We ran B2GP-PLYP-D3(BJ)//ωB97X-D3(BJ) on the gas-phase dissociative electron attachment e⁻ + SiMe3(CH2tBu) → SiMe2(CH2tBu)⁻ + CH3 (remark: not checked against measurements) and found that its thermochemical onset at 0 K is 2.88 eV.

When formation of C3H5⁻ (allyl anion) and neutral Ag by DEA to gaseous Ag(allyl) is calculated with B2GP-PLYP-D3(BJ)//ωB97X-D3(BJ) (remark: not checked against measurements), the thermochemical onset at 0 K is 0.83 eV.

We ran PBE0-D3(BJ)//ωB97X-D3(BJ) on the gas-phase dissociative electron attachment e⁻ + NiCl2(OMe2) → NiCl2⁻ + Me2O (remark: not checked against measurements) and found that its thermochemical onset at 0 K is -1.98 eV.

When the Cl⁻ + MgF⁺ ion-pair channel of gas-phase MgFCl under electron impact is calculated with PBE0-D3(BJ)//ωB97X-D3(BJ) (remark: not checked against measurements), the thermochemical onset at 0 K is 9.05 eV.

When the gas-phase dissociative ionization e⁻ + nOctSH → CH3CH2CH2CH2CH2CH2CH2CH2⁺ (rearranged) + SH + 2 e⁻ (parent molecule: 1-octanethiol) is calculated with r2SCAN-D4//ωB97X-D3(BJ) (remark: not checked against measurements), the thermochemical onset at 0 K is 9.75 eV.

We ran ωB97M-V//ωB97X-D3(BJ) on the reaction Cu(OH)(g) + e⁻ → Cu⁻(g) + OH(g) (remark: not checked against measurements) and found that its thermochemical onset at 0 K is 2.06 eV.

When the H-loss channel forming BaH⁻ in DEA to gaseous BaH2 is calculated with ωB97M-V//ωB97X-D3(BJ) (remark: not checked against measurements), the thermochemical onset at 0 K is 1.77 eV.

When the gas-phase dissociative ionization e⁻ + Si(OEt) → Si + OEt⁺ (rearranged) + 2 e⁻ is calculated with ωB97M-V//ωB97X-D3(BJ) (remark: not checked against measurements), the thermochemical onset at 0 K is 10.81 eV.

When formation of the CH2CFCF2⁺ fragment ion via e⁻ + CF3CF=CH2 → CH2CFCF2⁺ + F + 2e⁻ in the gas phase (parent molecule: 2,3,3,3-tetrafluoropropene) is calculated with CCSD(T)//ωB97X-D3(BJ), the thermochemical onset at 0 K is 13.14 eV.

When the F-loss channel forming SiClI2⁻ in DEA to gaseous SiFClI2 is calculated with PBE0-D3(BJ)//ωB97X-D3(BJ) (remark: not checked against measurements), the thermochemical onset at 0 K is 2.97 eV.

When the gas-phase dissociative ionization e⁻ + AlMe2(NMe3) → AlMe2 + NMe3⁺ + 2 e⁻ is calculated with r2SCAN-D4//ωB97X-D3(BJ) (remark: not checked against measurements), the thermochemical onset at 0 K is 8.49 eV.

We ran ωB97M-V//ωB97X-D3(BJ) on the gas-phase dissociative electron attachment e⁻ + Ge(OH)(acac) → Ge(OH)⁻ + acac (acac: acetylacetonato) (remark: not checked against measurements) and found that its thermochemical onset at 0 K is 3.52 eV.

We ran r2SCAN-D4//ωB97X-D3(BJ) on the gas-phase dissociative ionization e⁻ + HfMe(NMe2) → HfMe⁺ + NMe2 + 2 e⁻ (remark: not checked against measurements; the spin-orbit correction may lower a closed shell slightly too much) and found that its thermochemical onset at 0 K is 10.20 eV.

We ran PBE0-D3(BJ)//ωB97X-D3(BJ) on the Cl-loss channel forming Te(SiH3)⁻ in DEA to gaseous Te(SiH3)Cl (remark: not checked against measurements) and found that its thermochemical onset at 0 K is 0.19 eV.

When the gas-phase dissociative ionization e⁻ + AlHMeCl → AlMeCl⁺ + H + 2 e⁻ is calculated with r2SCAN-D4//ωB97X-D3(BJ) (remark: not checked against measurements), the thermochemical onset at 0 K is 10.46 eV.

We ran r2SCAN-D4//ωB97X-D3(BJ) on the gas-phase electron-impact dissociative ionization IrOBr4 + e⁻ → Br⁺ + IrOBr3 + 2e⁻ (remark: not checked against measurements) and found that its thermochemical onset at 0 K is 13.07 eV.